Simulation summary

[r2SCAN meta-GGA] CaLaS2F (P4/nmm): lowest zone-centre optic mode frequency (negative when imaginary) = -25.63 cm^-1